DFT results

compound; space group; functional; formation energy per atom [eV atom⁻¹]
HoBiTe3; R3m, No. 160; HSE06+D3; -0.93
Cu2SnSe2S; Cc, No. 9; r²SCAN; -0.36
ZrGeTe3; R-3, No. 148; r²SCAN; -0.53
La2ZrO5; Pnma, No. 62; r²SCAN+rVV10; -3.78
NiGaSn; F-43m, No. 216; r²SCAN; -0.24
TiNb7; I4/mmm, No. 139; r²SCAN; 0.02
Rb2Au17; R-3m, No. 166; r²SCAN; -0.10
Mg4Hg3PbSi8P16; I-4, No. 82; r²SCANh; -0.30